We ran DFT-PBEsol on Cr3Ru3P2 (space group Pm) ((010) in-plane biaxial strain of -1%) and found that its volume is 12.3 Å³ per atom. When La2ZnSnO6 (space group P4/mmm) is calculated with DFT-PBEsol, the energy of formation is -2.45 eV per atom. Experiment gives Ga0.5In0.5P (alloy, F-43m) a band gap of 1.9 eV (298 K, direct, disordered, lattice-matched to GaAs, spectroscopic ellipsometry). We ran HSE06@PBE on InGaP2 (space group P3m1) and found that its computed smallest direct gap is 1.281 eV. We ran DFT-r2SCAN on HfTaSi (space group Ima2) and found that its density of states within about 0.2 eV of the Fermi level is 0.496 states/eV per atom. When CoNi3O4 (space group P2/m) (uniaxial strain ∥ [100]: +0.75%) is calculated with PBE+U, the largest spin moment on one atom is 2.618 μB. We ran DFT-PBEsol on Ni3GeS4O (space group P-6m2) (remark: doubtful: it includes the strain energy of another functional's geometry) and found that its energy of formation is -0.29 eV per atom. We ran DFT-PBE on a nanosheet of PtPdS4 (ε_biax = -3% in plane) (remark: doubtful) and found that its hole mass (harmonic mean over directions) is 2.242 m_e. Experimentally, unstrained CdS (P63mc) has an electron mass of 0.2 m_e (0 K). When hexagonal cadmium monosulfide (under +6.75% shear between [0001] and [1-100]) is calculated with DFT-PBE, the mean electron mass is 0.12 electron masses.